Computed values

Crystal, Space group, System, Theory, Remark, Result
reaction Si2H6* → 2 SiH3* on Ru/Si-terminated CsCl-type RuSi(110) precovered with 7.2 Cl per nm², -, simulation cell of 0.97 nm² in the surface plane, harmonic transition-state theory on rev-vdW-DF2, "this method missed its lab check on clean surfaces' barriers; the surface itself rearranges; the layer rearranges into a higher form than its reference, and a lower one may exist", "log10 of the forward rate constant in s⁻¹ at 200 °C 4.9; log10 of the forward rate constant in s⁻¹ at 300 °C 6.2; log10 of the forward rate constant in s⁻¹ at 400 °C 7.2; lg(k_rev/s⁻¹) at 300 °C, site-normalised, unit coverages 7.3"
a single Os adatom on Rh(100), -, -, r²SCAN+rVV10, this method missed its lab check on metal adatoms; the program warned about an electronic state, "adatom adsorption energy, E_ads = E(slab+atom) − E(slab) − E(atom) -6.571 eV"
4H-silicon carbide, -, "carbon–vacancy complex (C(Si)–V(Si)), ground-state configuration in each charge state", DD-r²SCAN, the spin is unsure; not checked against measurements, "P_min (q = -1, EF at VBM), lowest principal value of the elastic dipole tensor Pij (P > 0 for expansion) -13.8 eV; P2 (principal elastic dipole components ordered P1 ≤ P2 ≤ P3, positive = expansive), q = -1, EF = E_VBM -12.1 eV; highest principal component of the elastic dipole tensor, P_max (charge state -1, Fermi level at the valence band maximum, positive for expansion of the host) -4.0 eV"
Sr5Ti4O13 in the Ruddlesden-Popper structure with 1 substitutional Ca on the Sr sublattice per 2-formula-unit cell, -, "relaxed to zero stress, space group P1, axes of the undistorted Ruddlesden-Popper cell, a ≤ b", r²SCAN+rVV10, "this method missed its lab check; the cell is polar, so this may be a frozen ferroelectric's response", "soft-mode frequency (E ∥ a) 57 1/cm; soft-mode frequency along the b axis 59 1/cm; frequency of the c-polarised soft phonon 180 1/cm; relative contribution of the soft mode to the lattice dielectric constant along a 0.28; soft-mode fraction of the ionic dielectric tensor component ε_ion,bb 0.14; fraction of the c-axis ionic permittivity due to the soft mode 0.19"
monoclinic hafnium oxide, P2_1/c, "calcium–nitrogen complex (Ca(Hf)–N(O)), charge +2, spin 1/2, on the O site with 3 Hf at a mean 2.08 Å, about C1 symmetry, nucleus: N with 2 O at 1.35 to 1.36 Å, 2 Hf at 2.38 to 2.60 Å and 1 Ca at 2.49 Å, part of the defect and with the most spin", hybrid DFT (HSE06), -, p-orbital spin population in the atom's PAW sphere 0.455 electrons
zinc-blende gallium phosphide, F-43m, "oxygen–oxygen complex (O(P)–O(P)), charge state -2, C1 symmetry", DFT (r2SCAN), the cell may be too small, "shortest O–Ga bond length at the defect (64-site supercell, single k-point) 1.873 angstrom; mean oxygen–gallium neighbour distance (3 neighbours), defect's O lying farther from its nearest Ga, 64-site cell, single-k-point sampling 1.978 angstrom; net spin magnetic moment 0 μ_B"
amorphous SiO2 with 4.1 OH per nm², -, "band of the symmetric C-H stretch of CH3 bonded to O (3 modes per cell) at the reacting site after the step O-H* + Si(nPr)(OMe)3 → O-Si(OMe)3* + C3H8, 1.5 nm² cell", DFT (PBEsol), "not checked against measurements; one small patch, and a learned potential made the glass; the product may have lower forms; rough, from few k-points", in-plane IR intensity per cell (x + y) 130 km/mol
adsorbed Au atom on an isolated WS2 monolayer (2H polytype) with both in-plane lattice constants expanded by 2%, -, -, dielectric-dependent range-separated hybrid r²SCAN, a charge is only barely stable; such values missed their lab check, "(-1/0) acceptor level above the valence band 2.39 eV; (-1/0) acceptor level below the conduction band 0.03 eV; Fermi-level position of the 0/-1 charge-state transition, with the vacuum level as zero -3.93 eV"
amorphous-phase LaAlO3, -, "reaction Al-O + NH3 → Al-NH2 + H-O of one molecule with one Al-O bond, single typical site, bond length 1.79 Å, target Al coordination: 4 O, leaving O coordination: 2 Al and 1 La, angles to the bond at O: 93°, 126°", rev-vdW-DF2 on r²SCAN+rVV10 geometries, "barely checked against measurements; a learned potential made the glass; other bonds change too; probably about 0.2 eV too low, to judge by coupled cluster on molecules; the search is unsure in glasses with a metal; includes the molecule's move from another atom, where it may react more easily; the attacked bond doesn't fully break", Ea (from the molecule's lowest state next to the bond) 1.25 eV
Ir(cod)(Cp)* → Ir(cyclo-CCH2CH2CHCHCH2CH2CH)(Cp)* + H* step on Ir(211), -, "cod: 1,5-cyclooctadiene", optB88-vdW//rev-vdW-DF2, "this method puts whole depositions too far uphill; an adsorbate's ring lies on the surface, and has nearly left its metal", reaction energy for separately adsorbed reactants and products -1.23 eV
Ru-doped Σ13 (431)[-111] symmetric tilt GB in fcc Cu, -, "substituted for Cu, areal solute concentration 1.02 atoms/nm²", PBEsol + Landauer transport, the same calculation in r2SCAN missed its lab check on pure metals' clean boundaries; what a magnetic solute adds depends strongly on the functional; the functionals differ on the solute's moment; may not be converged; its magnetic state is unsure, "specific resistance, ↑ spin channel only 0.606 fΩ m²; spin-down resistance-area product 0.606 fΩ m²"
adsorbate-free Ge(100) with buckled Ge-Ge dimers in a p(2×2) arrangement, -, "Mo atom (bonded to O and 4 Cl) of intact adsorbed MoOCl4, adsorbed at an areal density of 0.78/nm²", HSE06 ΔSCF on r²SCAN+rVV10 geometries, "not checked against measurements; at best metastable, as a reacted form is lower; less sure, as electrons probably drifted into a level that the hole pulls down; less sure for a transition metal in a compound", ΔEb(Mo 3d5/2) relative to the Mo site with bonds to O and 4 Cl in an isolated MoOCl4 molecule -5.27 eV
reaction Ru(C6H6)(chd)* + O* → Ru(cyclo[CCHCHCHCHCH])(chd)* + OH* on Ru(0001) precovered with 7.5 O per nm², -, "1.59 nm² cell, chd: 1,3-cyclohexadiene", RPBE//rev-vdW-DF2, "a lower path, on which other bonds change too, may exist", Ea relative to separately adsorbed reactants 1.02 eV
"aqueous cleavage of the Si-O bond of a Si(OH)-O corner of the Si4O6 cage, with H on the other corners (cluster model of SiO2), by H3PO4", -, "3 additional explicit H₂O, etchant at 1 mol L⁻¹, associative reaction path", ωB97M-V/SMD//B3LYP-D4, this method missed its lab check, "relative Gibbs energy of the pre-reactive complex (25 °C, separated reactants as zero) 17.0 kJ mol⁻¹; Gibbs free energy of the first transition state (Si-O bond formation) relative to the separated reactants at 25 °C 36.3 kJ mol⁻¹; free energy of the adduct intermediate relative to the isolated reactants at 25 °C 29.7 kJ mol⁻¹; free-energy change from the separated reactants to the second transition state (Si–O bond scission accompanied by hydrogen transfer) at 25 °C 58.3 kJ mol⁻¹; Gibbs free energy change from the separated reactants to the product complex at 25 °C -45.8 kJ mol⁻¹"
hexagonal gallium nitride, -, "interstitial nickel, neutral, defect concentration 1 × 10²⁰ cm⁻³", PBEsol (partly with r²SCAN force constants) + T-matrix and Boltzmann transport, "the same calculation in r2SCAN missed its lab check; rough, as an atom is too loosely held to be harmonic", "avg. phonon-defect scattering rate (ΔIFC only, f = 1 THz) 4.6 ns⁻¹; avg. phonon-defect scattering rate (ΔIFC only, f = 1.5 THz) 4.5 ns⁻¹; avg. phonon-defect scattering rate (ΔIFC only, f = 2 THz) 5.1 ns⁻¹; avg. phonon-defect scattering rate (ΔIFC only, f = 3 THz) 43 ns⁻¹; avg. phonon-defect scattering rate (ΔIFC only, f = 4 THz) 56 ns⁻¹; avg. phonon-defect scattering rate (ΔIFC only, f = 6 THz) 69 ns⁻¹"
bilayer of GaSe-type In2SSe (S-In-In-Se from the bottom) in AbbA CaaC stacking, -, "stacking listed bottom to top, anions in uppercase", rev-vdW-DF2, not checked against measurements; sensitive to the choice of valence shells, relative stacking energy (AbbA BccB set to zero) 2.96 meV per unit cell; van der Waals gap (distance between facing atomic planes) 2.988 angstrom